* HfW2CN2 [P3m1, #156]: r²SCAN near-Fermi-level density of states (DOS, window half-width ≈ 0.2 eV) 0.416 states/eV per atom